When Al3O3(BO3) (#2) is calculated with HSE06, the V/N is 9 Å3/atom.
When MnMoO4 (manganese molybdate) (#88) (double counting: following, kelvin: 600) is calculated with PBEsol+DMFT at 600 K, paramagnetic, the energy gap from paramagnetic DMFT is 3.0 eV, the largest PM-state long-lived site magnetic moment along one axis calculated with DMFT is 4.8 μ_B and the max. local √⟨m_z²⟩ (DMFT) is 4.86 μ_B.
We ran r²SCAN+rVV10 on MgNi2Se4 (#12) (remark: the magnetic order is undecided) and found that its magnetic moment per atom is 0.3 Bohr magnetons per atom.
We ran r²SCAN+D4 on As3SeS5I (P1) and found that its calculated E_g^dir is 1.89 eV.
We ran PBE on TaNbC (#198) and found that its magnetic moment per atom is 0.0 Bohr magnetons per atom.
We ran HSE06 on Cs2AgF6 (#139) and found that its magnetic moment per atom is 0.0 Bohr magnetons per atom.
When TlAgCdSe2 (#11) is calculated with r²SCAN+rVV10, the G is 14 GPa and the Young's modulus is 38 GPa.
We ran PBE on LuPt2Al (#225) and found that its E_f is -1.0 eV/atom.
When BaLa2CoO5 (#140) is calculated with PBE, the calculated bandgap energy is 0.1 eV.
When K3N2F9 (#155) is calculated with r²SCAN+rVV10, the calculated bandgap energy is 4.7 eV.
When CdIn2S4 (cadmium indium sulfide) (#227) is calculated with G0W0 from r²SCAN, the minimum direct band gap E_g (G0W0 on r2SCAN) is 2.65 eV and the energy difference between the lowest direct and fundamental quasiparticle gaps (G₀W₀, r²SCAN starting point) is 0.15 eV. Experiment gives it a smallest direct gap of 2.62 eV (300 K, absorption).
We ran r²SCAN on Sc2RuGe2 (C2/m) and found that its E_f is -0.8 eV/atom.
When Ti2Co5Be3 (#166) is calculated with r²SCAN, the ρ is 6.76 g/cm³, the formation energy ΔE_cp relative to the most competing phases is 37 meV per atom, the cohesive energy is 4.72 eV/atom and the density of states at the Fermi level is 0.38 per eV per atom.
We ran r²SCAN on LiLaAgZn (F-43m) and found that its E_f is -0.2 eV/atom.
When Ba2SrMoO6 (#14) (species: CO2) is calculated with r²SCAN, the energy released on CO2 uptake is 2.34 eV per molecule and the first-step CO2 uptake by mass is 15.9 %.
When Ba5P2Br4 (#12) is calculated with r²SCAN, the bulk elastic modulus is 18 GPa.